Computed values

Task: estimate the HSEsol result for the (10-10) surface of Y4Zn3Sn [R-3m] (5.8 Å film) (remark: doubtful: it includes the strain energy of another functional's geometry).
Answer: surface energy 1.30 J/m²